Within r2SCAN+rVV10, GaN, layered hexagonal, buckling suppressed by constraint, Y dopant on 33.3% of cation sites (ε$_{xx}$ = ε$_{yy}$ = +3% referred to the wurtzite phase's (0001) plane, one SQS realization, Ga$_{32}$Y$_{16}$N$_{48}$) is found to have an ECN(Ga) of 3.5, a mean interatomic distance from Ga to its bonded neighbors of 1.960 Å, an ECN(Y) of 4.5, a mean interatomic distance from Y to its bonded neighbors of 2.247 Å, an ECN(N) of 3.3 and a mean interatomic distance from N to its bonded neighbors of 2.018 Å.
layered hexagonal (held flat) GaN with Mg on 6.25% of the cation sites and compensating vacancies on 2.08% of the N sites (stress-free, one quasi-random Ga45Mg3N47 cell) was studied in r2SCAN+rVV10, where its ECN(Ga) equals 3.7, its mean interatomic distance from Ga to its bonded neighbors equals 1.953 Å, its ECN(Mg) equals 4.1, its mean interatomic distance from Mg to its bonded neighbors equals 2.059 Å, its ECN(N) equals 3.8 and its mean interatomic distance from N to its bonded neighbors equals 1.957 Å.
wurtzite GaN co-doped with Li (8.33% of cation sites) and Hf (16.7% of cation sites) (zero stress, one Ga$_{36}$Hf$_{8}$Li$_{4}$N$_{48}$ special quasirandom structure (SQS)) was studied in r2SCAN+rVV10, where its ECN(Ga) equals 3.9, its mean interatomic distance from Ga to its bonded neighbors equals 1.950 Å, its ECN(Hf) equals 4.0, its mean interatomic distance from Hf to its bonded neighbors equals 2.041 Å, its ECN(Li) equals 3.9 and its mean interatomic distance from Li to its bonded neighbors equals 2.065 Å.
Within r2SCAN+rVV10, layered hexagonal phase of GaN containing calcium at 4.17% and silicon at 4.17% of the cation sites, constrained to stay flat (zero stress, one Ga$_{44}$Ca$_{2}$Si$_{2}$N$_{48}$ special quasirandom structure (SQS)) is found to have an ECN(Ga) of 3.6, a mean interatomic distance from Ga to its bonded neighbors of 1.948 Å, an ECN(Ca) of 4.6, a mean interatomic distance from Ca to its bonded neighbors of 2.234 Å, an ECN(Si) of 4.4 and a mean interatomic distance from Si to its bonded neighbors of 1.853 Å.
layered hexagonal phase of GaN containing zinc at 25% and zirconium at 25% of the cation sites, constrained to stay flat (zero stress, one Ga$_{24}$Zn$_{12}$Zr$_{12}$N$_{48}$ special quasirandom structure (SQS)) was studied in r2SCAN+rVV10, where its ECN(Ga) equals 3.7, its mean interatomic distance from Ga to its bonded neighbors equals 1.975 Å, its ECN(Zn) equals 3.7, its mean interatomic distance from Zn to its bonded neighbors equals 2.053 Å, its ECN(Zr) equals 4.4 and its mean interatomic distance from Zr to its bonded neighbors equals 2.105 Å.
polar orthorhombic (Pca21) ZrO2 with Ga on 6.25% of the cation sites and compensating vacancies on 1.56% of the O sites ((001) film at +3% biaxial strain, one quasi-random Zr30Ga2O63 cell) was studied in r2SCAN+rVV10 (remark: the polar phase is strongly distorted), where its ECN(Ga) equals 4.4, its mean interatomic distance from Ga to its bonded neighbors equals 1.933 Å, its ECN(Zr) equals 6.2, its mean interatomic distance from Zr to its bonded neighbors equals 2.144 Å, its ECN(O) equals 3.1 and its mean interatomic distance from O to its bonded neighbors equals 2.131 Å.
Within r2SCAN+rVV10, cubic zinc-blende GaN with 50% of the cations substituted by In (zero stress, one Ga$_{24}$In$_{24}$N$_{48}$ special quasirandom structure (SQS)) is found to have an ECN(Ga) of 4.0, a mean interatomic distance from Ga to its bonded neighbors of 1.966 Å, an ECN(In) of 4.0, a mean interatomic distance from In to its bonded neighbors of 2.140 Å, an ECN(N) of 3.8 and a mean interatomic distance from N to its bonded neighbors of 2.033 Å.
zinc blende GaN with Er on 8.33% of the cation sites (stress-free, one quasi-random Ga44Er4N48 cell) was studied in r2SCAN+rVV10, where its ECN(Ga) equals 4.0, its mean interatomic distance from Ga to its bonded neighbors equals 1.952 Å, its ECN(Er) equals 4.0, its mean interatomic distance from Er to its bonded neighbors equals 2.179 Å, its ECN(N) equals 3.9 and its mean interatomic distance from N to its bonded neighbors equals 1.961 Å.
Within r2SCAN+rVV10, GaN, layered hexagonal, buckling suppressed by constraint, La dopant on 8.33% of cation sites (ε$_{xx}$ = ε$_{yy}$ = +1% referred to the wurtzite phase's (0001) plane, one SQS realization, Ga$_{44}$La$_{4}$N$_{48}$) is found to have an ECN(Ga) of 3.2, a mean interatomic distance from Ga to its bonded neighbors of 1.885 Å, an ECN(La) of 3.9, a mean interatomic distance from La to its bonded neighbors of 2.300 Å, an ECN(N) of 3.0 and a mean interatomic distance from N to its bonded neighbors of 1.884 Å.
ZrO$_{2}$ in the tetragonal P42/nmc structure with Ga replacing 6.25% of the cations, charge-balanced by vacancies on 1.56% of the O sites (zero stress, one Zr$_{30}$Ga$_{2}$O$_{63}$ special quasirandom structure (SQS)) was studied in r2SCAN+rVV10, where its ECN(Ga) equals 4.0, its mean interatomic distance from Ga to its bonded neighbors equals 1.893 Å, its ECN(Zr) equals 6.6, its mean interatomic distance from Zr to its bonded neighbors equals 2.148 Å, its ECN(O) equals 3.2 and its mean interatomic distance from O to its bonded neighbors equals 2.129 Å.
wurtzite-structure GaN with 50% of its cation sites occupied by Sc ((0001) film, +3% biaxial strain, one Ga$_{24}$Sc$_{24}$N$_{48}$ SQS) was studied in r2SCAN+rVV10, where its ECN(Ga) equals 3.9, its mean interatomic distance from Ga to its bonded neighbors equals 1.982 Å, its ECN(Sc) equals 4.2, its mean interatomic distance from Sc to its bonded neighbors equals 2.127 Å, its ECN(N) equals 4.0 and its mean interatomic distance from N to its bonded neighbors equals 2.044 Å.
wurtzite-structure GaN with 16.7% of its cation sites occupied by Y ((0001) film, +2% biaxial strain, one Ga$_{40}$Y$_{8}$N$_{48}$ SQS) was studied in r2SCAN+rVV10, where its ECN(Ga) equals 4.0, its mean interatomic distance from Ga to its bonded neighbors equals 1.976 Å, its ECN(Y) equals 4.1, its mean interatomic distance from Y to its bonded neighbors equals 2.237 Å, its ECN(N) equals 3.7 and its mean interatomic distance from N to its bonded neighbors equals 1.996 Å.
Within r2SCAN+rVV10, wurtzite GaN co-doped with Ca (4.17% of cation sites) and Zr (4.17% of cation sites) (zero stress, one Ga$_{44}$Ca$_{2}$Zr$_{2}$N$_{48}$ special quasirandom structure (SQS)) is found to have an ECN(Ga) of 4.0, a mean interatomic distance from Ga to its bonded neighbors of 1.950 Å, an ECN(Ca) of 4.0, a mean interatomic distance from Ca to its bonded neighbors of 2.245 Å, an ECN(Zr) of 4.0 and a mean interatomic distance from Zr to its bonded neighbors of 2.059 Å.
Within r2SCAN+rVV10, wurtzite-structure Ga$_{0.75}$Sc$_{0.25}$N with 12.5% of its cation sites occupied by Lu (zero stress, one Ga$_{30}$Sc$_{12}$Lu$_{6}$N$_{48}$ special quasirandom structure (SQS)) is found to have an ECN(Ga) of 4.0, a mean interatomic distance from Ga to its bonded neighbors of 1.963 Å, an ECN(Lu) of 4.0, a mean interatomic distance from Lu to its bonded neighbors of 2.164 Å, an ECN(Sc) of 4.0 and a mean interatomic distance from Sc to its bonded neighbors of 2.087 Å.
Within r2SCAN+rVV10, cubic zinc-blende GaN with 66.7% of the cations substituted by Sc (zero stress, one Sc$_{32}$Ga$_{16}$N$_{48}$ special quasirandom structure (SQS)) is found to have an ECN(Ga) of 4.0, a mean interatomic distance from Ga to its bonded neighbors of 1.983 Å, an ECN(Sc) of 4.0, a mean interatomic distance from Sc to its bonded neighbors of 2.088 Å, an ECN(N) of 3.9 and a mean interatomic distance from N to its bonded neighbors of 2.047 Å.
Within r2SCAN+rVV10, wurtzite GaN with Sr on 4.17% of the cation sites and Ti on 4.17% of the cation sites (stress-free, one quasi-random Ga44Sr2Ti2N48 cell) is found to have an ECN(Ga) of 4.0, a mean interatomic distance from Ga to its bonded neighbors of 1.950 Å, an ECN(Sr) of 4.0, a mean interatomic distance from Sr to its bonded neighbors of 2.358 Å, an ECN(Ti) of 3.9 and a mean interatomic distance from Ti to its bonded neighbors of 1.927 Å.
Within r2SCAN+rVV10, wurtzite-structure GaN with 4.17% of its cation sites occupied by B ((0001) film, +3% biaxial strain, one Ga$_{46}$B$_{2}$N$_{48}$ SQS) is found to have an ECN(Ga) of 4.0, a mean interatomic distance from Ga to its bonded neighbors of 1.971 Å, an ECN(B) of 4.0, a mean interatomic distance from B to its bonded neighbors of 1.681 Å, an ECN(N) of 3.8 and a mean interatomic distance from N to its bonded neighbors of 1.945 Å.
Within r2SCAN+rVV10, layered hexagonal phase of GaN containing calcium at 25% and silicon at 25% of the cation sites, constrained to stay flat (zero stress, one Ga$_{24}$Ca$_{12}$Si$_{12}$N$_{48}$ special quasirandom structure (SQS)) is found to have an ECN(Ga) of 3.5, a mean interatomic distance from Ga to its bonded neighbors of 1.946 Å, an ECN(Ca) of 4.6, a mean interatomic distance from Ca to its bonded neighbors of 2.309 Å, an ECN(Si) of 3.7 and a mean interatomic distance from Si to its bonded neighbors of 1.763 Å.
Zn-Hf codoped zincblende GaN with 16.7% and 16.7% of the cations replaced, respectively (zero stress, one Ga$_{32}$Zn$_{8}$Hf$_{8}$N$_{48}$ special quasirandom structure (SQS)) was studied in r2SCAN+rVV10, where its ECN(Ga) equals 4.0, its mean interatomic distance from Ga to its bonded neighbors equals 1.952 Å, its ECN(Hf) equals 4.0, its mean interatomic distance from Hf to its bonded neighbors equals 2.040 Å, its ECN(Zn) equals 3.9 and its mean interatomic distance from Zn to its bonded neighbors equals 2.034 Å.
Within r2SCAN+rVV10, vacancy-compensated Si-doped zinc-blende GaN (Si on 18.8% and vacancies on 6.25% of cation sites) (zero stress, one Ga$_{36}$Si$_{9}$N$_{48}$ special quasirandom structure (SQS)) is found to have an ECN(Ga) of 3.9, a mean interatomic distance from Ga to its bonded neighbors of 1.934 Å, an ECN(Si) of 3.8, a mean interatomic distance from Si to its bonded neighbors of 1.756 Å, an ECN(N) of 3.6 and a mean interatomic distance from N to its bonded neighbors of 1.883 Å.
Within r2SCAN+rVV10, wurtzite GaN with Yb on 4.17% of the cation sites (stress-free, one quasi-random Ga46Yb2N48 cell) is found to have an ECN(Ga) of 4.0, a mean interatomic distance from Ga to its bonded neighbors of 1.948 Å, an ECN(Yb) of 4.0, a mean interatomic distance from Yb to its bonded neighbors of 2.154 Å, an ECN(N) of 3.9 and a mean interatomic distance from N to its bonded neighbors of 1.952 Å.
wurtzite GaN with Er on 16.7% of the cation sites (stress-free, one quasi-random Ga40Er8N48 cell) was studied in r2SCAN+rVV10, where its ECN(Ga) equals 4.0, its mean interatomic distance from Ga to its bonded neighbors equals 1.958 Å, its ECN(Er) equals 4.0, its mean interatomic distance from Er to its bonded neighbors equals 2.195 Å, its ECN(N) equals 3.8 and its mean interatomic distance from N to its bonded neighbors equals 1.977 Å.
Within r2SCAN+rVV10, wurtzite-type GaN doped with magnesium on 2.08% of the cation sites and oxygen on 2.08% of the anion sites (zero stress, one Ga$_{47}$MgN$_{47}$O special quasirandom structure (SQS)) is found to have an ECN(Ga) of 4.0, a mean interatomic distance from Ga to its bonded neighbors of 1.943 Å, an ECN(Mg) of 4.0, a mean interatomic distance from Mg to its bonded neighbors of 2.026 Å, an ECN(N) of 4.0 and a mean interatomic distance from N to its bonded neighbors of 1.943 Å.
wurtzite-structure GaN with 33.3% of its cation sites occupied by Sc ((0001) film, +1% biaxial strain, one Ga$_{32}$Sc$_{16}$N$_{48}$ SQS) was studied in r2SCAN+rVV10, where its ECN(Ga) equals 4.0, its mean interatomic distance from Ga to its bonded neighbors equals 1.967 Å, its ECN(Sc) equals 4.0, its mean interatomic distance from Sc to its bonded neighbors equals 2.085 Å, its ECN(N) equals 3.9 and its mean interatomic distance from N to its bonded neighbors equals 1.998 Å.
Within r2SCAN+rVV10, layered hexagonal (held flat) GaN with Sc on 16.7% of the cation sites (clamped to the wurtzite phase's (0001) plane at -1% biaxial strain, one quasi-random Ga40Sc8N48 cell) is found to have an ECN(Ga) of 3.0, a mean interatomic distance from Ga to its bonded neighbors of 1.832 Å, an ECN(Sc) of 3.9, a mean interatomic distance from Sc to its bonded neighbors of 2.023 Å, an ECN(N) of 3.0 and a mean interatomic distance from N to its bonded neighbors of 1.853 Å.
zinc blende Ga0.75Sc0.25N with B on 4.17% of the cation sites (stress-free, one quasi-random Ga34Sc12B2N48 cell) was studied in r2SCAN+rVV10, where its ECN(Ga) equals 4.0, its mean interatomic distance from Ga to its bonded neighbors equals 1.956 Å, its ECN(Sc) equals 4.0, its mean interatomic distance from Sc to its bonded neighbors equals 2.066 Å, its ECN(B) equals 3.9 and its mean interatomic distance from B to its bonded neighbors equals 1.651 Å.
ZrO$_{2}$ in the tetragonal P42/nmc structure with Ga replacing 12.5% of the cations, charge-balanced by vacancies on 3.12% of the O sites (Zr$_{28}$Ga$_{4}$O$_{62}$ SQS supercell, one configuration, matched to the polar phase's (111) plane at +2% biaxial strain, own lowest-energy orientation) was studied in r2SCAN+rVV10 (remark: the tetragonal cell is distorted, and is tetragonal only on average), where its ECN(Ga) equals 4.4, its mean interatomic distance from Ga to its bonded neighbors equals 1.923 Å, its ECN(Zr) equals 6.4, its mean interatomic distance from Zr to its bonded neighbors equals 2.143 Å, its ECN(O) equals 3.1 and its mean interatomic distance from O to its bonded neighbors equals 2.111 Å.
wurtzite-structure GaN with 16.7% of its cation sites occupied by B ((0001) film, -3% biaxial strain, one Ga$_{40}$B$_{8}$N$_{48}$ SQS) was studied in r2SCAN+rVV10, where its ECN(Ga) equals 4.0, its mean interatomic distance from Ga to its bonded neighbors equals 1.906 Å, its ECN(B) equals 3.8, its mean interatomic distance from B to its bonded neighbors equals 1.594 Å, its ECN(N) equals 3.3 and its mean interatomic distance from N to its bonded neighbors equals 1.798 Å.
wurtzite-structure GaN with 41.7% of its cation sites occupied by Gd (zero stress, one Ga$_{28}$Gd$_{20}$N$_{48}$ special quasirandom structure (SQS)) was studied in r2SCAN+rVV10, where its ECN(Ga) equals 3.9, its mean interatomic distance from Ga to its bonded neighbors equals 1.982 Å, its ECN(Gd) equals 4.0, its mean interatomic distance from Gd to its bonded neighbors equals 2.265 Å, its ECN(N) equals 3.5 and its mean interatomic distance from N to its bonded neighbors equals 2.050 Å.
rs-GaN with 12.5% Ge and 4.17% charge-compensating vacancies on the cation sites (zero stress, one Ga$_{40}$Ge$_{6}$N$_{48}$ special quasirandom structure (SQS)) was studied in r2SCAN+rVV10, where its ECN(Ga) equals 5.8, its mean interatomic distance from Ga to its bonded neighbors equals 2.095 Å, its ECN(Ge) equals 5.7, its mean interatomic distance from Ge to its bonded neighbors equals 2.011 Å, its ECN(N) equals 5.5 and its mean interatomic distance from N to its bonded neighbors equals 2.083 Å.
cubic zinc-blende GaN with 33.3% of the cations substituted by Gd (zero stress, one Ga$_{32}$Gd$_{16}$N$_{48}$ special quasirandom structure (SQS)) was studied in r2SCAN+rVV10, where its ECN(Ga) equals 4.0, its mean interatomic distance from Ga to its bonded neighbors equals 1.974 Å, its ECN(Gd) equals 4.0, its mean interatomic distance from Gd to its bonded neighbors equals 2.257 Å, its ECN(N) equals 3.5 and its mean interatomic distance from N to its bonded neighbors equals 2.022 Å.
Within r2SCAN+rVV10, wurtzite-structure GaN with 16.7% of its cation sites occupied by Lu ((0001) film, +2% biaxial strain, one Ga$_{40}$Lu$_{8}$N$_{48}$ SQS) is found to have an ECN(Ga) of 4.0, a mean interatomic distance from Ga to its bonded neighbors of 1.973 Å, an ECN(Lu) of 4.0, a mean interatomic distance from Lu to its bonded neighbors of 2.177 Å, an ECN(N) of 3.8 and a mean interatomic distance from N to its bonded neighbors of 1.993 Å.